Simulation summary

When the gas-phase ion-pair formation e⁻ + nPrOH → C2H5⁻ + CH2OH⁺ + e⁻ (parent molecule: 1-propanol) is calculated with CCSD(T)//ωB97X-D3(BJ) (remark: not checked against measurements), the thermochemical threshold at 0 K is 11.36 eV.
We ran PBE0-D3(BJ)//ωB97X-D3(BJ) on the gas-phase dissociative ionization e⁻ + C6F12O → i-C3F7⁺ + CF3CF2CO + 2 e⁻ (parent molecule: perfluoro(2-methyl-3-pentanone)) and found that its thermochemical threshold at 0 K is 13.06 eV.
When the gas-phase dissociative electron attachment e⁻ + AlMeCl2 → AlMeCl⁻ + Cl is calculated with ωB97M-V//ωB97X-D3(BJ) (remark: not checked against measurements), the thermochemical threshold at 0 K is 3.59 eV.
When the fragmentation of gaseous Si(OH)₂ into Si(OH) and OH⁻ upon electron capture is calculated with r2SCAN-D4//ωB97X-D3(BJ) (remark: not checked against measurements), the thermochemical threshold at 0 K is 3.60 eV.